First-principles data

HSE03 gives InAl3N4 (P3m1) a calculated bandgap of 2.37 eV.

r2SCAN gives the CsKS(110) surface (F$\bar{4}$3m) (10.9 Å thick) (remark: doubtful: it includes the strain energy of another functional's geometry) a surface energy σ of 0.18 J/m².

WC predicts that a sheet of gamma-GaSe (R3m) (4 layers) (remark: doubtful) has a conduction band minimum below the vacuum level of 4.10 eV. In experiments on GaSe (phase not stated), the electron affinity is 3.35 eV.

r2SCAN gives a neutral missing nitrogen atom (VN) in anti-NiAs-type NbN (supercell of 36 atoms, under nitrogen-rich conditions) a defect formation enthalpy ΔH$_f$ of 3.28 eV.

revTPSS gives the (001) surface of argutite (GeO$_2$) (4.3 Å thick) a calculated bandgap of 0.92 eV. When bulk GeO2 (rutile, P42/mnm) is measured, the band gap is 4.68 eV.

PBE gives As substituting for P in zinc-blende GaP (F-43m) (1 in 16) a calculated largest spacing between adjacent energy levels near the Fermi level of 1.377 eV and a calculated HOMO-LUMO gap of 1.377 eV. As measured, undoped GaP (zincblende, F-43m) has a band gap of 2.25 eV (indirect).

SCAN predicts that a neutral missing titanium atom (VTi) in HfTiB$_4$ (P6/mmm) (supercell of 24 atoms) has an electronic density of states near the Fermi level (within about 0.4 eV) of 0.162 states/eV per atom.

rVV10 gives a (10$\bar{1}$0) slab of InSb (about 12 Å thick, with arsenic in place of the outermost antimony) a conduction band minimum below the vacuum level of 4.42 eV.

LDA predicts that the CoNiSi$_2$(010) surface (Pmn2$_1$) (5.2 Å thick) has a work function of 5.02 eV.

PBEsol predicts that the Ta$_2$O$_5$(010) surface (Pmmn) (6.5 Å thick) has an ionization potential of 5.64 eV.

HSE03 predicts that Nb$_2$WVO$_8$ (Cmm2) (remark: not the ground state) has a total magnetic moment per atom of 0.24 μB per atom.

PBEsol gives the (11-20) surface of LaCuGe (P63/mmc) (4.3 Å film) a surface energy σ of 1.31 J/m².